Calculated properties

When the band of the bend of OH bonded to Si (the lower in wavenumber of 2 such; 2 modes per cell) at the reacting site after the step O-H* + SiMe3(NEt2) → O-SiMe2(NEt2)* + CH4 on amorphous SiO2 slab bearing 4.1 OH per square nanometer of surface (computational cell 1.5 nm² in area) is calculated with r2SCAN+rVV10 (remark: not checked against measurements; one small patch, and a learned potential made the glass; the product may have lower forms), the infrared intensity (per cell, field normal to the surface) is 6.9 km/mol.